{"compound": "PbTiO4 (lead titanium oxide)", "space_group": "I41/a, tetragonal", "method": "r2SCAN+rVV10", "magnetization M [μ_B/atom]": 0.0}
{"compound": "Pb2MnReO6", "space_group": "C2/m", "method": "r²SCAN", "E_form [eV atom⁻¹]": -1.6}
{"compound": "KSr2BiF8 (potassium strontium bismuth fluoride)", "space_group": "I4/mmm, tetragonal", "method": "r²SCAN", "average volume per atom [A^3/atom]": 16}
{"compound": "Ta3Sb", "space_group": "Pm-3n", "system": "(210) surface", "method": "r²SCAN", "surface energy per unit area [J m⁻²]": 2.3}
{"compound": "Mn3Co4Ge (manganese cobalt germanide)", "space_group": "P4/mmm, tetragonal", "method": "r²SCAN", "bulk elastic modulus [GPa]": 207}
{"compound": "Hg3Al2Se6 (mercury aluminum selenide)", "space_group": "C2, monoclinic", "method": "r²SCAN", "average volume per atom [A^3/atom]": 27}
{"compound": "O6 Sb1 Ti1 Y1", "space_group": "P312, trigonal", "system": "(2-1-12) surface plane", "method": "r²SCAN", "E_ads(H2O) on a metal or metalloid ion [eV]": -1.34, "E_ads(NH3) on a metal or metalloid ion [eV]": -1.55, "relative energy of adsorption ΔE_ad(H2O) − ΔE_ad(NH3) at a surface metal or metalloid ion [eV]": 0.21}
{"compound": "CsCl-type YCu", "method": "r2SCAN with the RPA's correction", "mean energy of a vacancy set including the random-phase approximation correction [eV]": 1.58}
{"compound": "AgIn31P32 (silver indium phosphide)", "space_group": "P-43m, cubic", "method": "r2SCAN+rVV10", "bulk elastic modulus [GPa]": 70}
{"compound": "Mg3IrO6 (magnesium iridium oxide)", "space_group": "R-3, rhombohedral", "method": "r²SCAN", "E_form [eV atom⁻¹]": -2.1}
{"compound": "Mo1 S1 Se1", "space_group": "Pnma, orthorhombic", "method": "r2SCAN+D4", "shear modulus μ [GPa]": 34, "E-modulus [GPa]": 83}
{"compound": "Li2MgAg", "space_group": "F-43m", "method": "r²SCAN", "density ρ [g/cm^3]": 3.45, "decomposition energy (negative if stable) [meV/atom]": 7, "cohesive energy [eV atom⁻¹]": 2.08, "total density of states (TDOS) at E_F [per eV per atom]": 0.38}